Computed values

Formula & Space group & Functional & Remark & Energy of mixing from LaZnSi and LaZnGe in the I-4m2 structure [meV/atom] \\
\hline
La4Zn4Si3Ge & C2 & HSE06 & doubtful: the cells may differ in a second way, such as a distortion that only some of them made, so their differences needn't come from the stated change & 0.064 \\